First-principles data

thermal ALD of CoSi on Co/Si-terminated CoSi(100) from Co2(CO)8, then SiH3CH3, doses: 10 Pa for 2 s then 100 Pa for 10 s, with 5 s purges / a mean-field microkinetic model on optB88-vdW//rev-vdW-DF2 (worse than guessing on published processes) (remark: this model missed its lab check; growth from the precursor alone may be false; the model has no sink for the precursor's carbon, so any that stays limits growth; saturation is unsure, as dense layers rebuild the surface; unlimited, CVD-like growth from an endless supply of gas, off the film's composition, with solid C favoured) / net growth per cycle of cobalt at a deposition temperature of 400 °C: 160000 atoms/nm² / net growth per cycle of silicon at a deposition temperature of 400 °C: 310000 atoms/nm²